Computed values

r2SCAN+rVV10 predicts that wurtzite mercuric telluride in P63mc, hexagonal has a Bader partial charge averaged over Hg sites of 0.17 e and a Bader partial charge averaged over Te sites of -0.17 e. r2SCAN predicts that hexagonal Hf2BSb in P63/mmc, hexagonal has a Bader partial charge averaged over Hf sites of 1.62 e, a Bader partial charge averaged over B sites of -2.16 e and a Bader partial charge averaged over Sb sites of -1.07 e. r2SCAN+rVV10 predicts that monoclinic Cs3KAu2Bi2 in Pm, monoclinic has a Bader partial charge averaged over Cs sites of 0.70 e, a Bader partial charge averaged over K sites of 0.76 e, a Bader partial charge averaged over Au sites of -0.71 e and a Bader partial charge averaged over Bi sites of -0.72 e. r2SCAN predicts that orthorhombic Th2RhB10 in Pbam, orthorhombic has a Bader partial charge averaged over Th sites of 2.07 e, a Bader partial charge averaged over Rh sites of -0.48 e and a Bader partial charge averaged over B sites of -0.37 e. r2SCAN+rVV10 predicts that orthorhombic C12H12HoNaO12 in C2221, orthorhombic has a Bader partial charge averaged over Na sites of 0.91 e, a Bader partial charge averaged over Ho sites of 2.30 e, a Bader partial charge averaged over H sites of 0.36 e, a Bader partial charge averaged over C sites of 0.64 e and a Bader partial charge averaged over O sites of -1.27 e. r2SCAN predicts that tetragonal Na2TaPN4 in I-4, tetragonal has a Bader partial charge averaged over Na sites of 0.86 e, a Bader partial charge averaged over Ta sites of 2.52 e, a Bader partial charge averaged over P sites of 3.58 e and a Bader partial charge averaged over N sites of -1.96 e. r2SCAN+U gives triclinic Li2MnV(PO4)2F2 in P-1, triclinic a Bader partial charge averaged over Li sites of 0.91 e, a Bader partial charge averaged over Mn sites of 1.98 e, a Bader partial charge averaged over V sites of 2.08 e, a Bader partial charge averaged over P sites of 3.89 e, a Bader partial charge averaged over O sites of -1.51 e and a Bader partial charge averaged over F sites of -0.79 e. r2SCAN predicts that orthorhombic Ag4InGa in Cmcm, orthorhombic has a Bader partial charge averaged over Ag sites of -0.11 e, a Bader partial charge averaged over In sites of 0.39 e and a Bader partial charge averaged over Ga sites of 0.07 e.